{"compound": "C6Cs", "space_group": "R-3m", "method": "r²SCAN+rVV10", "shear modulus μ [GPa]": 74, "Young's modulus of elasticity [GPa]": 184}
{"compound": "As3CsSi25", "space_group": "P3m1", "method": "r2SCAN meta-GGA", "shear modulus μ [GPa]": 37, "Young's modulus of elasticity [GPa]": 96}
{"compound": "AlBe4CuO6", "space_group": "P63/mmc", "method": "DFT (PBEsol)", "shear modulus μ [GPa]": 122, "Young's modulus of elasticity [GPa]": 305}
{"compound": "AlAs2Cs6Li5Se2Te2", "space_group": "Pma2", "method": "r²SCAN+rVV10", "shear modulus μ [GPa]": 13, "Young's modulus of elasticity [GPa]": 33}
{"compound": "BiCs2Se3Tl", "space_group": "P213", "method": "r²SCAN+rVV10", "shear modulus μ [GPa]": 7, "Young's modulus of elasticity [GPa]": 16}
{"compound": "As4BeSn2Zn", "space_group": "I-4", "method": "r2SCAN meta-GGA", "shear modulus μ [GPa]": 41, "Young's modulus of elasticity [GPa]": 101}
{"compound": "Cs2CuSe4Ta", "space_group": "P1", "method": "r²SCAN+rVV10", "shear modulus μ [GPa]": 8, "Young's modulus of elasticity [GPa]": 21}
{"compound": "ScGaO3", "space_group": "Pnma", "method": "r2SCAN meta-GGA", "shear modulus μ [GPa]": 94, "Young's modulus of elasticity [GPa]": 245}
{"compound": "NiSc2Si6", "space_group": "Cmmm", "method": "r2SCAN meta-GGA", "shear modulus μ [GPa]": 81, "Young's modulus of elasticity [GPa]": 194}
{"compound": "AsMo5O24Sr6", "space_group": "P-1", "method": "r2SCAN meta-GGA", "shear modulus μ [GPa]": 35, "Young's modulus of elasticity [GPa]": 90}
{"compound": "IrO24VZr10", "space_group": "P1", "method": "r²SCAN+U", "shear modulus μ [GPa]": 83, "Young's modulus of elasticity [GPa]": 218}
{"compound": "CuNbO4", "space_group": "P2/c", "method": "r2SCAN meta-GGA", "shear modulus μ [GPa]": 78, "Young's modulus of elasticity [GPa]": 206}
{"compound": "Hg2S3Zn", "space_group": "Cmc21", "method": "r2SCAN meta-GGA", "shear modulus μ [GPa]": 20, "Young's modulus of elasticity [GPa]": 55}
{"compound": "Ti3NbC3N", "space_group": "Pm-3m", "method": "r2SCAN meta-GGA", "shear modulus μ [GPa]": 213, "Young's modulus of elasticity [GPa]": 512}
{"compound": "InIrLiTa", "space_group": "F-43m", "method": "r2SCAN meta-GGA", "shear modulus μ [GPa]": 83, "Young's modulus of elasticity [GPa]": 214}
{"compound": "C2PbSi", "space_group": "P3m1", "method": "DFT (PBEsol)", "shear modulus μ [GPa]": 96, "Young's modulus of elasticity [GPa]": 236}